Calculated properties

At the HSE06 with spin–orbit coupling level, a Si$_{1-x}$Ge$_x$ (x = 0.8125)/Si$_{1-x}$Sn$_x$ (x = 0.125) heterostructure on a (001) Ge substrate shows a CBO (Si$_{0.875}$Sn$_{0.125}$ relative to Si$_{0.1875}$Ge$_{0.8125}$) of -0.475 eV, a VBO (Si$_{0.1875}$Ge$_{0.8125}$ relative to Si$_{0.875}$Sn$_{0.125}$) of 0.285 eV and a computed band gap of Si$_{0.1875}$Ge$_{0.8125}$ of 0.824 eV. According to r2SCAN+rVV10, the cubic Nb$_3$Pt(111)/cubic Cu(111) interface, fit 3 has an interfacial work of separation of 3.49 J m⁻², a minimum distance across the interface d$_{min}$ of 2.41 Å and a contact potential of -0.921 eV. At the r2SCAN+rVV10 level, Fm-3m TaN(100) on P213 PtAl(100) shows an interfacial work of separation of 2.23 J m⁻², a minimum distance across the interface d$_{min}$ of 2.63 Å and a contact potential of -1.41 eV. At the r2SCAN+rVV10 level, the cubic CoGa(110)/cubic K$_2$O(111) interface (remark: this method failed a lab check: work of separation) shows an interfacial work of separation of 0.586 J m⁻². At the r2SCAN+rVV10 with HSE06 band edges level, the cubic Al(111)/orthorhombic BiNbO$_4$(100) contact, fit 2 (remark: this method failed a lab check: a barrier's change between two metals on one substrate) shows an n-type Schottky barrier height of 1.12 eV and a p-type Schottky barrier height of 3.02 eV. In the lab, La2Sn2O7 (cubic, Fd-3m) shows an optical gap of 3.93 eV (hydrothermal powder, 13 nm crystallites, from absorption edge, UV-vis diffuse reflectance). At the DD-RSH-CAM with spin-orbit coupling level, lanthanum stannate (La$_2$Sn$_2$O$_7$) in P2$_1$/c, #14 shows a computed E$_g$ of 6.0 eV. According to r2SCAN, an AuNb gate electrode on SiO$_2$ (remark: a learned potential made the glass) has an effective metal work function of 4.34 eV, a vacuum work function of the separated metal slab of 4.45 eV and a work of separation W$_{sep}$ without relaxation of 0.295 J m⁻². According to r2SCAN+rVV10, ScPO$_4$(100) (zircon type) covered by Pd(111) has an interfacial distance of 2.00 Å. According to HSE06 with spin-orbit coupling where it matters, at 300 K, Ga$_2$GeSe in I$\bar{4}$2d, #122 has an electron density-of-states effective mass (HSE06) of 0.07 m₀. According to r2SCAN+rVV10 with HSE06 band edges, cubic SrSe(100) deposited on cubic Na$_3$OCl(100) has a VBO (SrSe relative to Na$_3$OCl) of 0.857 eV and a CBO (SrSe relative to Na$_3$OCl) of 0.136 eV. At the r2SCAN+rVV10 level, the trigonal TiSe$_2$(0001)/cubic ZnTe(110) interface shows a minimum distance across the interface d$_{min}$ of 3.46 Å and an interfacial dipole of 0.259 eV. According to r2SCAN+rVV10, the hexagonal RhTe(10$\bar{1}$0)/cubic RbAu(110) interface has a minimum distance across the interface d$_{min}$ of 2.74 Å and an interfacial dipole of 2.21 eV. According to r2SCAN+rVV10 with HSE06 band edges, tetragonal AuBr(001) deposited on hexagonal CdBr$_2$(0001) has a VBO (AuBr relative to CdBr$_2$) of 1.99 eV and a CBO (AuBr relative to CdBr$_2$) of 0.607 eV. According to r2SCAN+rVV10, the cubic Al(110)/cubic AlAs(110) interface has a minimum distance across the interface d$_{min}$ of 2.49 Å and an interfacial dipole of -0.400 eV. According to r2SCAN+rVV10, the orthorhombic RuB$_2$(001)/SiC(110) [F$\bar{4}$3m] interface has a minimum distance across the interface d$_{min}$ of 2.06 Å and an interfacial dipole of -1.73 eV. According to r2SCAN+rVV10 with HSE06 band edges, Pm-3m Sc3InN(111) on P-3m1 La2O3(0001) (remark: this method failed a lab check: a barrier's change between two metals on one substrate) has an n-type Schottky barrier height of 1.00 eV and a p-type Schottky barrier height of 4.27 eV. At the r2SCAN+rVV10 with HSE06 band edges level, Ibam Ba2ZnAs2(010) on P42/nmc ZrO2(101) shows a VBO (Ba$_2$ZnAs$_2$ relative to ZrO$_2$) of 3.59 eV and a CBO (Ba$_2$ZnAs$_2$ relative to ZrO$_2$) of -0.981 eV. At the r2SCAN+rVV10 with HSE06 band edges level, P6/mmm NdGa2(10-11) on Pbca PdS2(001) (remark: this method failed a lab check: a barrier's change between two metals on one substrate; 4f levels left out) shows an n-type Schottky barrier height of 0.431 eV and a p-type Schottky barrier height of 0.475 eV. According to r2SCAN, Li$_2$Mg$_2$Ga in Cmcm, #63 has a theoretical density of 2.41 g/cm³, an E$_{hull}$ (compound itself excluded from the hull) of 36 meV per atom, a cohesive energy E$_c$ of 2.05 eV/atom and an electronic DOS g(E$_F$) of 0.22 per eV per atom. At the r2SCAN+rVV10 level, Ag$_2$SiTe$_3$ in Imm2, #44 shows a formation energy per atom of 0.0 eV/atom. At the a dielectric-dependent hybrid with spin–orbit coupling level, a β-(In$_x$Ga$_{1-x}$)$_2$O$_3$ (x = 0.25)/β-Al$_x$In$_{1-x}$GaO$_3$ (x = 0.5) heterostructure on a (001) β-In$_{0.5}$Ga$_{1.5}$O$_3$ substrate shows a CBO (β-Al$_{0.5}$In$_{0.5}$GaO$_3$ relative to β-In$_{0.5}$Ga$_{1.5}$O$_3$) of 0.273 eV, a computed band gap of β-In$_{0.5}$Ga$_{1.5}$O$_3$ of 4.40 eV and a computed band gap of β-Al$_{0.5}$In$_{0.5}$GaO$_3$ of 4.55 eV. According to r2SCAN+rVV10, the tetragonal Gd$_2$BiO$_2$(101)/orthorhombic NiSi(111) interface has an interfacial work of separation of 1.61 J m⁻², a minimum distance across the interface d$_{min}$ of 2.00 Å and a contact potential of -0.514 eV. At the r2SCAN+rVV10 with HSE06 band edges level, the rhombohedral Y$_2$C(10$\bar{1}$4)/cubic CdO(100) contact (remark: this method failed a lab check: a barrier's change between two metals on one substrate) shows an n-type Schottky barrier height of -1.44 eV and a p-type Schottky barrier height of 2.32 eV. According to r2SCAN+rVV10, P63/mmc BaAgP(0001) on P63/mmc MoSe2(0001) has an interfacial work of separation of 0.631 J m⁻², a minimum distance across the interface d$_{min}$ of 3.27 Å and an interfacial dipole of -2.40 eV.